| crystal | space group | method | remark | total magnetic moment per atom [μB/atom] |
|---|---|---|---|---|
| Ba2TbNbO6 | I4/m, tetragonal | r2SCAN meta-GGA | 4f moments left out | 0.00 |